According to GGA-PBE, Fe3CoPt4Ni4 (Pmm2) (under uniaxial strain of +2% in the [100] direction) has a net spin moment of 1.26 μB per atom.